Computed values

1. TiAl thermal ALD (TiF4 → Al(C2H5)3) on Al-terminated gamma-TiAl(110), doses: 10 Pa for 2 s then 100 Pa for 10 s, with 5 s purges: a mean-field microkinetic model on r2SCAN+rVV10//rev-vdW-DF2 (worse than guessing on published processes) (remark: this model missed its lab check; saturation is unsure, as dense layers rebuild the surface; the slab's lower magnetic state isn't used; growth, off the film's composition, with solid TiC favoured; the co-reactant alone keeps depositing its own metal; the outcome rests on a by-product's vapour pressure, which is very unsure) net GPC (Al, 400 °C) 8.9 atoms/nm², net GPC (Ti, 400 °C) 3.0 atoms/nm²
2. Ti atom inserted into amorphous Ti35Al15N50, relaxed from the largest voids, mean over sites: r²SCAN (remark: a learned potential made the glass) q_Bader(Ti) at the lowest-barrier saddle point 1.76 e, Bader volume of Ti at the saddle point of the lowest-barrier hop 9.6 Å³, magnetic moment on Ti at the transition state for the lowest-energy-barrier hop 0.1 μ_B, shortest interatomic distance to Ti at the saddle point of the minimum-barrier jump 1.93 Å
3. one Mo atom on substrate-free monolayer 1H-WSe2 with one vacant W site: rev-vdW-DF2 on r2SCAN+rVV10 geometries (remark: not checked against measurements; leaving the opening costs more) permeation barrier across the sheet, referenced to the lowest-energy site 8.25 eV
4. bare Cu(110) slab, reaction Hf(NMe2)4 → C8H23HfN4* + H* (by C-H scission; Hf(NMe2)4 = tetrakis(dimethylamido)hafnium) at a full inhibitor layer of butanethiol (bound by BuSH → C4H9S* + ½ H2; 5.6 per nm²), 1.08 nm² cell: r2SCAN+rVV10 (remark: not checked against measurements; a surface atom is drawn up, over an unknown barrier; from a constrained structure, not a true saddle; the inhibitors move aside, over an unknown barrier) ETS relative to the separated reactants 2.86 eV, activation energy Ea referenced to the adsorbed state 3.40 eV